Computed values

Formula & Space group & Functional & Remark & Excess enthalpy over a mechanical mixture of Fm-3m LaPo and Fm-3m LaTe [meV/atom] \\
\hline
cubic La4PoTe3 & Pm-3m & AM05+SOC & doubtful: it includes the strain energy of another functional's geometry & 6.682 \\
cubic La4Po3Te & Pm-3m & AM05+SOC & doubtful: it includes the strain energy of another functional's geometry & 6.570 \\